HSE06 hybrid DFT predicts that Li4Ca3Ge2N6 [C2/m] has a computed band gap of 3.82 eV. r2SCAN+rVV10 shifted to the HSE06 gap predicts that RbLaUS4 [Imma] has a refractive index at 589 nm (along a) of 2.24, a refractive index at 589 nm (along b) of 2.09 and a refractive index at 589 nm (along c) of 2.13. r2SCAN meta-GGA gives Zn2Hf4CN [#164] an electrons per atom (filled shells, N 2p) of 4.1 and a band centre from the Fermi level (filled shells, N 2p) of -5.65 eV. r2SCAN+rVV10 predicts that PuZnBa2S5 [#36] has an electron mass (along a) of 4.0 m_e, an electron mass (along b) of 11 m_e and an electron mass (along c) of 36 m_e. r2SCAN+rVV10 predicts that C12H15NO4 [#2] has an electrons per atom (filled shells, N 2p) of 1.9 and a band centre from the valence band top (filled shells, N 2p) of -8.60 eV. r2SCAN meta-GGA predicts that SrK2GeO4 [#82] has an electrons per atom (filled shells, K 3p) of 6.0, a band centre from the valence band top (filled shells, K 3p) of -12.19 eV, an electrons per atom (filled shells, Ge 4s) of 0.5, a band centre from the valence band top (filled shells, Ge 4s) of -5.58 eV, an electrons per atom (filled shells, Ge 4p) of 1.0 and a band centre from the valence band top (filled shells, Ge 4p) of -2.77 eV. r2SCAN+U gives MnBaO2Br [#63] a largest spin moment within a sphere of 3.23 μB. r2SCAN meta-GGA predicts that Cu3PdN [#221] has a mean Bader basin volume (Pd) of 17.4 Å³, a mean Bader basin volume (Cu) of 10.3 Å³ and a mean Bader basin volume (N) of 8.5 Å³. r2SCAN+rVV10 shifted to the HSE06 gap gives CuLa2RbSe3S [#63] a computed onset above band gap of 0.95 eV, an onset of direct absorption at 10 per μm of 3.19 eV, a direct absorption at 589 nm of 0.49 per μm and an efficiency of an ideal solar cell 0.5 μm thick by direct absorption of 11.5 %. r2SCAN meta-GGA predicts that Y2Ir3Al9 [Cmcm] has a mean interband ε2 from 800 to 2500 nm of 15. r2SCAN+rVV10 predicts that PaHgRb2Cl6 [#146] has an energy above hull of 100 meV/atom, a cohesive energy of 3.74 eV/atom, a density of 3.46 g/cm³ and a formation energy with spin-orbit coupling of -2.020 eV/atom. HSE06 hybrid DFT gives Nd2LaTl3Te6 [#12] (remark: 4f levels left out) a computed band gap of 1.07 eV. r2SCAN shifted to the HSE06 gap gives CuPbLi2F8 [#65] a refractive index at long wavelengths of 1.54, an electronic permittivity of 2.38, a refractive index at 589 nm of 1.56, a birefringence at long wavelengths of 0.084, a birefringence at 589 nm of 0.091 and a Abbe number of 43. HSE06 hybrid DFT predicts that Bi2S3O12 [#15] has a computed band gap of 6.02 eV. HSE06 hybrid DFT predicts that Sr2MgReO6 [I4/m] has a computed least direct gap of 1.08 eV. r2SCAN meta-GGA gives Co2ZrSc [#123] a quadrupole coupling size (Zr) of 3.23 MHz, a highest NQR line (Zr) of 0.969 MHz, a field gradient Vzz (Co) of -0.44 ×10²¹ V/m², a field gradient's asymmetry (Co) of 0.33, a quadrupole coupling size (Co) of 4.51 MHz and a highest NQR line (Co) of 0.955 MHz.